## anatase-phase TiO$_2$ in which 1 Al and 1 P replace Ti atoms in a cell of 8 formula units, lowest-energy arrangement identified, zero stress, space group P1, ideal anatase setting with a ≤ b, monodomain, clamped (constant-strain) response at 0 K
r2SCAN+rVV10 with PBEsol's Born charges and ε∞ results
remark: this method missed its lab check; the cell is polar, so this may be a frozen ferroelectric's response
isotropic average of the static dielectric tensor: 30.3
static dielectric constant along a: 30.6
static dielectric constant along b: 41.5
zero-frequency relative permittivity for E ∥ c: 18.8

## freestanding HfO$_2$ membrane with (011) faces and 8 cation layers, derived from the polar oIII polymorph (Pca2_1), polar direction c, 37 Å² surface cell with 2 H⁺ attached to the negative face and 2 OH⁻ to the positive face
HSE06 on r2SCAN+rVV10 geometries results
remark: this method missed its lab check; it may have no barrier to the lower form; sensitive to the arrangement of H; only metastable; the k-mesh can miss a band edge
bulk-referenced ionization potential of the positively polarized surface: 6.80 eV
IP (bulk VBM, P⁻ surface): 6.04 eV

## bare tungsten(110), reaction Hf(NMe2)4 → C8H23HfN4* + H* (by C-H scission; Hf(NMe2)4 = tetrakis(dimethylamido)hafnium) at a full inhibitor layer of hexamethyldisilazane (bound by SiMe3(NHSiMe3) → Si2C6H18N* + ½ H2; 2.0 per nm²), in-plane cell area 1.48 nm², pressure of the gas 10 Pa
transition-state theory on rev-vdW-DF2//r2SCAN+rVV10 results
remark: not checked against measurements; a product has no bond to the surface, and might desorb; an unconfirmed saddle; assumes that the H is carried off; the inhibitors move aside, over an unknown barrier; with estimated vibrations
log10 of the site-normalized net reaction rate in s⁻¹ at 150 °C, with competing channels neglected: -15.5
log10 of the site-normalized net reaction rate in s⁻¹ at 250 °C, with competing channels neglected: -13.9
log10 of the site-normalized net reaction rate in s⁻¹ at 350 °C, with competing channels neglected: -12.7

## Al(C2H5)Br adsorbed on Al-terminated Al3Ti(110)
RPBE//rev-vdW-DF2 results
remark: the same calculation in rev-vdW-DF2 missed its lab check
formation energy relative to Al(s), HBr(g), CH$_4$(g) and H$_2$(g): -0.16 eV

## polar Pca2₁ phase of ZrO$_2$ with 12.5 cat.% Y and compensating vacancies on 3.12% of O sites, the Y filling adjacent cation planes perpendicular to b in turn, Zr$_{28}$Y$_4$O$_{62}$ periodic cell, no epitaxial constraint, relaxed lattice
PBEsol results
remark: not checked against measurements; the polar phase is strongly distorted
Hill bulk modulus, B$_H$: 197 GPa
G$_{VRH}$: 83 GPa

## Al-doped zinc-blende Ga$_{0.75}$Sc$_{0.25}$N (25% of cations replaced), σ = 0, single SQS configuration, Ga$_{24}$Sc$_{12}$Al$_{12}$N$_{48}$
r2SCAN+rVV10 results
volume per cation: 23.57 Å³

## La-doped wurtzite Al$_{0.67}$Sc$_{0.33}$N with La on 16.7% of cation sites, (0001) film, +1% biaxial strain, Al$_{24}$Sc$_{16}$La$_8$N$_{48}$ SQS cell, homogeneous polarization switching via the h-BN-like structure
r2SCAN+rVV10 results
remark: not checked against measurements
energy barrier for polarization reversal: 215.7 meV per formula unit
energy of the polarization-reversed state with respect to the starting state, for a fixed dopant arrangement: 5.3 meV per formula unit
half the switched polarization along c: 89.5 μC/cm2

## single adatom of Cu on Mo(110) with one quarter of its top-layer sites taken by Sn
r2SCAN+rVV10 results
remark: the added element's arrangement is assumed
adatom–Mo bond length (shortest) at the most stable site: 2.54 Å
vertical distance above the outermost atom of the clean surface, at the minimum-energy site: 1.28 Å
Bader charge at the preferred adsorption site: -0.24 e
absolute Hirshfeld spin moment of the adatom at its most stable site: 0.00 μB

## Si$_3$Ge (P-4m2) doped with bismuth to 7.5×10²⁰ cm⁻³ (6.25% of the germanium sites), ordered alloy phase, periodic dopants in the neutral charge state, undoped r2SCAN lattice vectors, spin-orbit effects omitted
TASK on r2SCAN geometries results
remark: the same calculation in HSE06 missed its lab check
optical mass for the same number of electrons added to the frozen bands of the undoped host: 0.433 m_e
unscreened plasma energy of the undoped host in the rigid-band approximation at the same electron concentration: 1.55 eV

## amorphous InGaZnO_x (In/Ga/Zn molar ratio 3/1/1), In atom (neighbours O at 2.04, 2.06, 2.11 and 2.18 Å; nearest metal Ga at 3.06 Å; 2.29 Å from the defect) at an O vacancy (charge +1; the missing O was bonded to 2 In, 1 Ga and 1 Zn; nearest metals Ga at 1.6 Å, In at 2.2 Å, In at 2.3 Å, Zn at 2.6 Å and Ga at 3.2 Å)
r2SCAN results
remark: not checked against measurements; a learned potential made the glass; the structure isn't a minimum in HSE06; it may ionize in a larger cell; this method's Ga and In couplings were 30 to 70% too small in two measured radicals; the isotropic part lacks core polarization; this form is never the stable one in HSE06
A$_{iso}$(¹¹⁵In): 247 MHz
principal value of A(¹¹⁵In) with the smallest magnitude: 240 MHz
intermediate-magnitude principal value of the ¹¹⁵In hyperfine tensor: 242 MHz
largest-magnitude eigenvalue of the In-115 hyperfine matrix: 258 MHz

## AlMe2Cl adsorbed on hydroxylated hexagonal La2O3(0001), with 10.0 OH per nm², molecular adsorption, coverage 0.83 nm⁻²
r2SCAN+rVV10 results
remark: not checked against measurements; one of several forms of this termination; counts from the monomer, though the vapour can be largely dimers; the surface is metastable, as it has a lower form
adsorption energy (negative if bound): -2.82 eV

## HZO (HfZrO$_4$) [Pc, No. 7], W$_{Hf}$ center, total magnetic moment 1 μB for q = -5 and 0 μB for q = -6
r2SCAN results
remark: one charge is never the lowest (negative U); the same atoms are lower as another defect; an unsure charge correction; one charge would lose its carrier to a band; such values missed their lab check
E(q = -5, R$_{eq}$ of q = -6) − E(q = -5, R$_{eq}$ of q = -5): 0.98 eV
HR factor, q = -5, starting at the q = -6 geometry: 42
effective phonon energy at charge -5, -5/-6 configuration coordinate: 18 meV
effective phonon energy at charge -6, -5/-6 configuration coordinate: 27 meV

## free pair of neutral scandium and rubidium atoms, lowest-energy state found, separate α and β spatial orbitals
scalar-relativistic r2SCAN results
⟨S^2⟩ at 1.2 Å separation: 1.00
⟨S^2⟩ at 1.3 Å separation: 2.09
⟨S^2⟩ at 1.4 Å separation: 2.01
⟨S^2⟩ at 1.5 Å separation: 2.01
⟨S^2⟩ at 1.6 Å separation: 2.03
⟨S^2⟩ at 1.8 Å separation: 2.04

## sublimation 1/2 Al2(dmae)2Cl4(s) → AlC4Cl2H10NO(g), molecular crystal, space group P21/c, Z = 2 in the primitive cell, hypothetical structure based on the Ga analogue
r2SCAN-D4//rev-vdW-DF2 results
remark: the same calculation in rev-vdW-DF2 missed its lab check on differences between like compounds
electronic sublimation energy (no vibrational corrections): 170.6 kJ mol⁻¹
Δ$_{sub}$H at 298 K: 163.9 kJ mol⁻¹

## Hf-substituted α-PbO$_2$-type TiO$_2$ (3 Hf_Ti per 8 f.u.), single SQS, zero stress, space group P1
HSE06 on r2SCAN+rVV10 geometries results
remark: not checked against measurements; the α-PbO2-type cell's phonons weren't tested
calculated band gap: 4.55 eV

## NO adsorbed on Ni/Si-terminated NiSi(010) (axes b < a < c)
optB88-vdW//rev-vdW-DF2 results
remark: the same calculation in rev-vdW-DF2 missed its lab check on binding energies
harmonic ΔG$_{ads}$ at 200 °C, 10 Pa: -1.38 eV
harmonic ΔG$_{ads}$ at 300 °C, 10 Pa: -1.12 eV
harmonic ΔG$_{ads}$ at 400 °C, 10 Pa: -0.86 eV

## tantalum at the (20-21)[1-210] symmetric tilt grain boundary in hcp ruthenium, ground-state solute position, one solute per 0.72 nm² of boundary
r2SCAN results
distance from the Ta solute to the nearest Ru atom: 2.69 Å
Ta solute charge from Bader analysis: 1.41 e
Voronoi atomic volume of segregated Ta: 15.1 Å³

## chlorine-passivated Si$_{0.5}$Ge$_{0.5}$(100)-2×1 surface with a single Cl bonded to every dimer atom, etch step (*Ge)SiCl3 + *Ge-Cl → *Ge-*Ge + SiCl4(g), where the two that stay were already bonded before the step (SiCl4 leaving, with a neighbour's Cl; once the site has reacted with 2 HCl), four-coordinate Si site, Si-Cl = 2.03/2.03/2.04 Å and Si-Ge = 2.43 Å in the initial state, 2.43 Å bond dissociates, 1.22 nm² periodic cell
r2SCAN+rVV10 results
remark: includes the strain of a crowded layer; one random arrangement of the alloy
difference in outward supercell dipole between the transition state and the starting surface (TS minus surface): 0.22 e Å
Hirshfeld partial charge on the reacting silicon in the transition state: 0.33 e
Hirshfeld partial charge on the reacting chlorine in the transition state: 0.00 e

## free pair of neutral cadmium and osmium atoms, lowest-energy state found, separate α and β spatial orbitals
scalar-relativistic r2SCAN results
⟨S^2⟩ at 0.4 Å separation: 6.01
⟨S^2⟩ at 0.45 Å separation: 2.01
⟨S^2⟩ at 0.5 Å separation: 0.80
⟨S^2⟩ at 0.6 Å separation: 0.84
⟨S^2⟩ at 0.7 Å separation: 0.00
⟨S^2⟩ at 0.8 Å separation: 2.01

## C$_2$H$_4$ on a distorted clean cubic TaN(100) surface, molecular adsorption, coverage 0.65 nm⁻²
RPBE results
remark: the same calculation in r2SCAN+rVV10 missed its lab check; the thin slab distorts; the surface is metastable, as it has a lower form
adsorption energy (negative if bound): -0.80 eV

## Gd-doped wurtzite AlN with Gd on 16.7% of cation sites, (0001) film, +2% biaxial strain, one Al$_{40}$Gd$_8$N$_{48}$ SQS
r2SCAN+rVV10 results
mean Bader charge on Al atoms: 2.48 e
mean Bader charge on Gd atoms: 1.89 e
mean Bader charge on N atoms: -2.38 e

## polar orthorhombic (Pca21) HfO2 with Pr on 12.5% of the cation sites and compensating vacancies on 3.12% of the O sites, stress-free, one quasi-random Hf28Pr4O62 cell, single domain, axis 1 the long one and 3 along the polarization as counted from fluorite
r2SCAN+rVV10 results
remark: not checked against measurements; the polar phase is strongly distorted
elastic stiffness C$_{11}$: 315 GPa
elastic stiffness C$_{22}$: 399 GPa
elastic stiffness C$_{33}$: 388 GPa
elastic stiffness C$_{23}$: 139 GPa
elastic stiffness C$_{13}$: 98 GPa
elastic stiffness C$_{12}$: 131 GPa

## diamond-cubic Ge [Fd-3m], vacancy of Ge, in its lowest form at each charge
r2SCAN results
remark: the spin is unsure
relaxation volume of the defect with charge 0: -19.7 Å³
lower bound over defect orientations of the formation energy change per unit tensile biaxial strain in the (001) plane, defect charge 0: 41 meV/%
largest (most positive or least negative) strain derivative of the formation energy among defect orientations, (001) biaxial tension, q = 0: 263 meV/%
lowest slope of formation energy vs. tensile strain among defect orientations, uniaxial stress along [110], charge 0: 20 meV/%
strain derivative of the defect formation energy for uniaxial stress along [110] (tensile strain positive), charge state 0, maximum over defect orientations: 129 meV/%

## Ti-doped Σ13 (431)[-111] symmetric tilt GB in fcc Cu, sitting substitutionally on Cu positions, solute excess counted as 3.07 solute atoms per nm²
r2SCAN + Landauer transport results
remark: this method missed its lab check on pure metals' clean boundaries; may not be converged
impurity-induced excess boundary resistance (resistance × area): 0.344 fΩ m²
specific resistance: 0.485 fΩ m²
mean electron reflectivity: 35.9 %
conductance per area from the Landauer formula: 0.7403 ×10¹⁵ S/m²

## calcium- and silicon-codoped wurtzite GaN, with 25% and 25% of cation sites occupied, respectively, unstressed single-domain crystal, disorder represented by a single Ga$_{24}$Ca$_{12}$Si$_{12}$N$_{48}$ quasirandom cell
HSE06 results
remark: the same calculation in r2SCAN+rVV10 missed its lab check
piezoelectric coefficient d$_{33}$: 7.0 pm/V
piezoelectric coefficient d$_{31}$: -2.9 pm/V
piezoelectric coefficient d$_{15}$: -2.6 pm/V
thin-film piezoelectric coefficient d33,f along c, substrate-clamped: 4.72 pm/V

## MoSi2 [I4/mmm], free-standing 1.95 nm thick (001) film, 15 atomic layers, both faces Si-terminated and cut 1.29 Å above the next Mo layer, 300 K, current along [110]
RPBE on rescaled r2SCAN geometries results
remark: not checked against measurements
ballistic Landauer conductance per width: 5.23 G₀/nm
ballistic Landauer conductance per cross-sectional area G/A: 0.205 ×10¹⁵ S/m²
specific ballistic conductance (G/A) divided by its bulk value: 1.77
conductivity relative to bulk at the same constant relaxation time: 1.58

## diamond cubic silicon, (N$_{i}$ + C$_{Si}$) complex, lowest-energy configuration for each charge state
HSE06 results
relaxation volume of the defect with charge -1, electron chemical potential at the VBM: -15.5 Å³
trace of the relaxation volume tensor for q = -1, E$_F$ at the CBM: -12.7 Å³
(dE_f/dε_∥)_min over orientations, (001) biaxial strain, tension positive, q = -1, E$_F$ = E$_{VBM}$: 105 meV/%
max. slope of formation energy vs. (001) biaxial tensile strain across orientational variants of the defect, q = -1, E$_F$ = VBM: 127 meV/%
strain sensitivity of the defect formation energy under [110] uniaxial tensile stress, signed minimum over orientations (q = -1, Fermi level at VBM): -14 meV/%
maximum strain derivative of the defect formation energy over orientations, uniaxial tension along [110], charge state -1, Fermi level at the VBM: 121 meV/%

## interstitial O in a stack of amorphous Al2O3 between TiN(001) electrodes with 5.2 more O per nm², 1.7 Å from the electrode's outer plane at interface 1, 8.6×10¹³ per cm²
LAK results
remark: one site in one model; the defect moves or rebonds away from this site; includes another atom's leaving its site; includes a wider rearrangement of the stack; not checked against measurements
E$_f$ at the electrode's E$_F$ (O$_2$ molecule reference): -2.60 eV

## CpIr(CO)2/SiH$_3$CH$_3$ thermal ALD process for IrSi on Si-terminated IrSi(011) (b < a < c), doses: 10 Pa for 2 s then 100 Pa for 10 s, with 5 s purges
a mean-field microkinetic model on optB88-vdW//rev-vdW-DF2 (worse than guessing on published processes) results
remark: this model missed its lab check; growth from the precursor alone may be false; the precursor already loosens a ligand as it lands; the model has no sink for the precursor's carbon, so any that stays limits growth; self-limited growth, off the film's composition
net growth per cycle (GPC) of Ir at 400 °C: 12 atoms/nm²
net growth per cycle (GPC) of Si at 400 °C: 20 atoms/nm²

## the gas-phase dissociative ionization e⁻ + GaH(OMe)2 → Ga(OMe)2⁺ + H + 2 e⁻
B2GP-PLYP-D3(BJ)//ωB97X-D3(BJ) results
remark: not checked against measurements
thermodynamic threshold (T = 0 K): 10.64 eV

## unsupported (-101) nanosheet comprising 8 cationic layers of m-ZrO$_2$ (P21/c), each surface carrying 4 added H$_2$O per 35 Å²
one-shot HSE06 on r2SCAN+rVV10 orbitals and geometries results
remark: not checked against measurements
E$_{form}$ from bulk monoclinic P21/c and free molecular H$_2$O at 0 K: -105.1 meV per cation

## gas-phase OH⁺ formation via e⁻ + TiF$_2$(OH) → TiF$_2$ + OH⁺ + 2e⁻
r2SCAN-D4//ωB97X-D3(BJ) results
remark: not checked against measurements
thermodynamic threshold (T = 0 K): 18.19 eV